crystal  system  functional  remark  result
clean (111) surface of copper  C atom (in C3H9Si; bonded to 3 H and Si; one of 3 alike) of the adsorbed product of the step SiHMe3 → SiMe3* + H*, coverage 1.14 per nm²  r²SCAN+rVV10  the product may have lower forms  distance from C to its nearest bonded H neighbour 1.09 Å; distance from C to its farthest bonded H neighbor 1.10 Å; internuclear distance of the carbon-silicon bond 1.90 Å; height above the topmost non-hydrogen atom of the adsorbate-free surface 3.0 Å
hydroxylated m-HfO2(-111) with terminal and bridging OH coverages of 2.3 and 2.3 nm⁻²  C atom (bonded to 3 H and N; one of 4 alike) of intact adsorbed W(NtBu)2(NMe2)2, coverage 0.57 per nm²  r²SCAN+rVV10  at best metastable, as a reacted form is lower  distance from C to its nearest bonded H neighbour 1.08 Å; distance from C to its farthest bonded H neighbor 1.10 Å; internuclear distance of the carbon-nitrogen bond 1.47 Å; height above the topmost non-hydrogen atom of the adsorbate-free surface 1.3 Å
hydroxylated α-Al2O3(1-102), with 4.1 terminal OH and 4.1 bridging OH per nm²  C atom (in C2H6Al; bonded to 3 H and Al) of reacted AlMe3 (split into C2H6Al (on Al and O) and CH3 (on Al)), coverage 0.82 per nm²  r²SCAN+rVV10  other products may be lower  distance from C to its nearest bonded H neighbour 1.09 Å; distance from C to its farthest bonded H neighbor 1.10 Å; internuclear distance of the carbon-aluminum bond 1.95 Å; height above the topmost non-hydrogen atom of the adsorbate-free surface 2.2 Å
NH2- and NH-covered beta-phase Si3N4(0001) (6.0 and 6.0 per nm², respectively)  C atom (in C4H12N2Sb; bonded to 3 H and N; one of 4 alike) of the adsorbed product of the step N-H* + Sb(NMe2)3 → N-Sb(NMe2)2* + HNMe2, coverage 0.67 per nm²  r²SCAN+rVV10  the product may have lower forms  distance from C to its nearest bonded H neighbour 1.09 Å; distance from C to its farthest bonded H neighbor 1.10 Å; internuclear distance of the carbon-nitrogen bond 1.44 Å; height above the topmost non-hydrogen atom of the adsorbate-free surface 2.6 Å
(111) face of TiN with NH filling all positions of the missing next nitrogen layer  C atom (in C7H13N2Ti; bonded to 3 H and N; one of 2 alike) of the adsorbed product of the step N-Ti(C5H5)(NMe2)2* + NH3 → N-Ti(C5H5)(NH2)(NMe2)* + HNMe2 (earlier: TiCp(NMe2)3 binds at N-H and loses NMe2 as HNMe2), coverage 1.08 per nm²  r²SCAN+rVV10  an idealized termination; the product may have lower forms  distance from C to its nearest bonded H neighbour 1.09 Å; distance from C to its farthest bonded H neighbor 1.10 Å; internuclear distance of the carbon-nitrogen bond 1.45 Å; height above the topmost non-hydrogen atom of the adsorbate-free surface 3.2 Å
clean InAs(110)  C atom (in C2H5; bonded to 3 H and C) of the adsorbed product of the step ZnEt2 → ZnEt* + Et*, coverage 0.64 per nm²  r²SCAN+rVV10  the product may have lower forms  distance from C to its nearest bonded H neighbour 1.09 Å; distance from C to its farthest bonded H neighbor 1.10 Å; r(C-C) 1.52 Å; height above the topmost non-hydrogen atom of the adsorbate-free surface 2.2 Å
low-cristobalite SiO2 (101) facet terminated by single silanols at 4.9/nm²  C atom (in C4H11O2Si; bonded to 2 H, O and C; one of 2 alike) of the adsorbed product of the step O-Si(OEt)3* → O-SiH(OEt)2* + MeCH=O (earlier: Si(OEt)4 binds at O-H and loses OEt as EtOH), coverage 0.61 per nm²  r²SCAN+rVV10  the product may have lower forms  distance from C to its nearest bonded H neighbour 1.09 Å; distance from C to its farthest bonded H neighbor 1.10 Å; internuclear distance of the carbon-oxygen bond 1.45 Å; r(C-C) 1.51 Å; height above the topmost non-hydrogen atom of the adsorbate-free surface 1.7 Å
clean InP(110)  C atom (in C6H18N3Sn; bonded to 3 H and N; C-N 1.48 Å; one of 2 alike) of reacted Sn(NMe2)4 (split into C6H18N3Sn (on In) and C2H6N (on P)), coverage 0.68 per nm²  r²SCAN+rVV10  other products may be lower  distance from C to its nearest bonded H neighbour 1.09 Å; distance from C to its farthest bonded H neighbor 1.10 Å; height above the topmost non-hydrogen atom of the adsorbate-free surface 2.7 Å
bare NiSi(010), in the setting Pnma, whose b is the shortest axis  C atom (bonded to 2 H, C and Zn) of intact adsorbed ZnEt2, coverage 0.44 per nm²  r²SCAN+rVV10  the thin slab distorts; the surface is metastable, as it has a lower form; at best metastable, as a reacted form is lower  distance from C to its nearest bonded H neighbour 1.09 Å; distance from C to its farthest bonded H neighbor 1.10 Å; r(C-C) 1.52 Å; internuclear distance of the carbon-zinc bond 2.00 Å; height above the topmost non-hydrogen atom of the adsorbate-free surface 2.9 Å
clean (0001) surface of ruthenium  C atom (bonded to 3 H and Hf, and to 3 Ru of the surface) of intact adsorbed Hf(MeCp)2Me(OMe), coverage 0.63 per nm²  r²SCAN+rVV10  partly dissociated, with a bond stretched by over 18%; at best metastable, as a reacted form is lower  distance from C to its nearest bonded H neighbour 1.11 Å; distance from C to its farthest bonded H neighbor 1.17 Å; internuclear distance of the carbon-hafnium bond 2.78 Å; min. C-Ru bond length (to surface) 2.16 Å; d_max(C–Ru_surf) 2.51 Å; height above the topmost non-hydrogen atom of the adsorbate-free surface 1.8 Å